Computed values

V2ZnGa (P4/mmm)
functional: r2SCAN meta-GGA
bare intraband plasma frequency ħω_p: 3.94 eV
lowest of the three principal unscreened plasma energies: 3.87 eV
lowest plasmon energy: 16.10 eV
solar absorptance of an opaque sample: 49 %
fraction of daylight transmitted by a 10-nm-thick film: 17 %
hyperbolic spectral bandwidth Δ(ħω): 0.00 eV